Calculations on Ge substituting for Ga in GaAlNAs (P3m1) (1 in 9) with r2SCAN meta-GGA yield a density of states within about 0.4 eV of the Fermi level of 0.127 states/eV per atom.
With DFT (PBE), we obtain for MoSiC2 (P63mc, No. 186) (remark: doubtful: the average over energy may be far from the value at the Fermi level itself, and can even change the other way) a density of states within about 0.4 eV of the Fermi level of 0.511 states/eV per atom.
With DFT (PBEsol), we obtain for Zr at the Ti position (Zr_Ti) in TaTiCN (P4/mmm, No. 123) (1 in 8) a density of states within about 0.4 eV of the Fermi level of 0.349 states/eV per atom.
Calculations on Nb2C (P-3m1, No. 164) with revPBE yield a density of states within about 0.4 eV of the Fermi level of 0.501 states/eV per atom.
With revTPSS, we obtain for a neutral Co interstitial (Co_i) in NiCo2S4 (I41/amd, No. 141) (28-atom cell) a density of states within about 0.4 eV of the Fermi level of 0.443 states/eV per atom.
Calculations on Si2CGe (Pmm2, No. 25) with DFT (PBE) yield a density of states within about 0.4 eV of the Fermi level of 0.119 states/eV per atom.
With DFT (PBEsol), we obtain for Al substituting for Si (site 1 of 4) in Co2PtNiSi4 (Pm) (25% Al) a density of states within about 0.4 eV of the Fermi level of 0.428 states/eV per atom.
Calculations on O at the N position (O_N) in Ti2CN (C2/m, No. 12) (12.5% O) with vdW-DF2 yield a density of states within about 0.4 eV of the Fermi level of 0.338 states/eV per atom.
With r²SCAN+D3(BJ), we obtain for Ge substituting for Si in LaPt3Si (Pmm2) (1 in 6) a density of states within about 0.4 eV of the Fermi level of 0.484 states/eV per atom.
With DFT (PBE), we obtain for S substituting for P (site 2 of 2) in Ti2P (P31m) (1 in 9) (remark: doubtful) a density of states within about 0.4 eV of the Fermi level of 0.788 states/eV per atom.
With revPBE, we obtain for a neutral O interstitial (O_i) in Sr3CuFe2O6 (P4/mmm, No. 123) (48-atom cell) a density of states within about 0.4 eV of the Fermi level of 0.345 states/eV per atom, a spin polarisation near the Fermi level of -64.47 % and a largest spin moment on one atom of 3.434 μB.
Calculations on Sn substituting for Sb in Sb (C2/m) (under -1% of biaxial strain in the (10-10) plane, 6.25% Sn) with DFT (PBE) (remark: doubtful) yield a density of states within about 0.4 eV of the Fermi level of 0.248 states/eV per atom.
Calculations on Hf4Zr3IrSi8 (Pm) with optB88-vdW yield a density of states within about 0.4 eV of the Fermi level of 0.405 states/eV per atom.
With revPBE, we obtain for CaMg9Co2 (P6/mmm, No. 191) a density of states within about 0.4 eV of the Fermi level of 0.715 states/eV per atom.
Calculations on TaNbC2 (P-3m1, No. 164) with DFT (PBE) yield a density of states within about 0.4 eV of the Fermi level of 0.428 states/eV per atom.
Calculations on Pt3PdSb8 (R-3) with DFT (PBE) yield a density of states within about 0.4 eV of the Fermi level of 0.254 states/eV per atom.
Calculations on a neutral Ge-site vacancy (V_Ge) in NbGe2 (P3212, No. 153) (27-atom cell) with DFT (PBEsol) yield a density of states within about 0.4 eV of the Fermi level of 0.386 states/eV per atom.
With DFT (PBE), we obtain for Ag at the Pd position (Ag_Pd) (4-fold site) in Pd2Si (P31m, No. 157) (1 in 18) a density of states within about 0.4 eV of the Fermi level of 0.166 states/eV per atom.
Calculations on a neutral O vacancy (next to 2 Ti) in Sr2NbTiO6 (P4/mmm) (30-atom cell) with r2SCAN meta-GGA yield a density of states within about 0.4 eV of the Fermi level of 0.303 states/eV per atom.
With r2SCAN meta-GGA, we obtain for Ru at the Fe position (Ru_Fe) (next to 4 Fe, 2 Ni, 2 Pd and 4 Pt) in Fe3PtPdNi (Amm2, No. 38) (1 in 18) a density of states within about 0.4 eV of the Fermi level of 0.572 states/eV per atom, a spin polarisation near the Fermi level of -45.79 %, a net spin moment of the cell of 60.56 μB and a largest spin moment on one atom of 3.158 μB.
Calculations on Ga at the Si position (Ga_Si) (5-fold site) in ThCoSi3 (I4mm, No. 107) (1 in 15) with r2SCAN meta-GGA yield a density of states within about 0.4 eV of the Fermi level of 0.354 states/eV per atom.
With DFT (PBEsol), we obtain for a neutral N interstitial in Ta2NbN3 (P-62c) (36-atom cell) a density of states within about 0.4 eV of the Fermi level of 0.096 states/eV per atom.
Calculations on TiHfCN (R3m, No. 160) with DFT-LDA yield a density of states within about 0.4 eV of the Fermi level of 0.280 states/eV per atom.
Calculations on NbZr2TiSi4 (Pm) with PW91 yield a density of states within about 0.4 eV of the Fermi level of 0.436 states/eV per atom.
Calculations on a neutral N-site vacancy (V_N) in η-Hf3N2 (35-atom cell) with DFT (PBEsol) yield a density of states within about 0.4 eV of the Fermi level of 0.421 states/eV per atom.
With PBE+rVV10L, we obtain for Br at the Se position (Br_Se) (next to 2 Hf and 1 Ta) in HfTaSe2Te2 (Pm, No. 6) (1 in 8) a density of states within about 0.4 eV of the Fermi level of 0.417 states/eV per atom.
With DFT (PBE), we obtain for Zn at the Al position (Zn_Al) in Ti6InAlC2 (P4/mmm, No. 123) (1 in 4) a density of states within about 0.4 eV of the Fermi level of 0.650 states/eV per atom.
Calculations on ScRuP (P-62m, No. 189) with DFT (PBE) yield a density of states within about 0.4 eV of the Fermi level of 0.381 states/eV per atom.
With DFT (PBE), we obtain for Cl at the S position (Cl_S) in La4Se3S (Pm-3m, No. 221) (1 in 4) a density of states within about 0.4 eV of the Fermi level of 0.635 states/eV per atom.
With DFT (PBEsol), we obtain for rock-salt GaAs (Fm-3m) (remark: doubtful) a density of states within about 0.4 eV of the Fermi level of 0.485 states/eV per atom.
With DFT (PBE), we obtain for Co at the Ni position (Co_Ni) (site 2 of 3) in PtNi3Si4 (Pm, No. 6) (under -1.2% of biaxial strain in the (010) plane (on the ordered crystal's own axes), 16.7% Co) a density of states within about 0.4 eV of the Fermi level of 0.285 states/eV per atom.
Calculations on neutral antisite Te on the Ge sublattice (Te_Ge) in GeBiTe2 (R-3m, No. 166) (28-atom cell) with DFT-LDA (remark: doubtful) yield a density of states within about 0.4 eV of the Fermi level of 0.498 states/eV per atom.